When Ni5CoFe2 (space group No. 47) (+1.2% [001] uniaxial strain) is calculated with DFT (PBEsol), the average DOS within approximately ±0.2 eV of the Fermi level is 0.673 states/eV per atom, the spin polarization near EF is -54.91 %, the maximum atom-resolved spin moment is 2.764 μ_B, the strain energy per atom is 0.826 meV per atom and the uniaxial tensile stress (negative in compression) is 2.090 GPa.
When beta1-AlCu3 (space group No. 225) is calculated with MS1, the average DOS within approximately ±0.2 eV of the Fermi level is 0.259 states/eV per atom and the average vF is 12.05 10⁵ m/s.
We ran MS-B86bl on SnPtTi (space group No. 194) (at the lattice parameters of TiPtAl) and found that its average DOS within approximately ±0.2 eV of the Fermi level is 0.663 states/eV per atom.
We ran DFT (PBEsol) on Dy2O3 (space group P-3m1) and found that its average DOS within approximately ±0.2 eV of the Fermi level is 2.358 states/eV per atom, its spin polarization near EF is -100 % and its maximum atom-resolved spin moment is 4.827 μ_B.
We ran HSE06 hybrid DFT on Zn2Hg2STe3 (space group No. 47) and found that its average DOS within approximately ±0.2 eV of the Fermi level is 0.205 states/eV per atom.
We ran r²SCAN+D3(BJ) on HfTiVTe6 (space group P3m1) and found that its average DOS within approximately ±0.2 eV of the Fermi level is 0.508 states/eV per atom, its spin polarization near EF is 45.15 % and its maximum atom-resolved spin moment is 1.711 μ_B.
When Pt3PdGeSi3 (space group No. 160) is calculated with vdW-DF-cx, the average DOS within approximately ±0.2 eV of the Fermi level is 0.191 states/eV per atom.
When In5CdPd2 (space group No. 38) (under 2 GPa pressure) is calculated with MGGAC, the average DOS within approximately ±0.2 eV of the Fermi level is 0.292 states/eV per atom.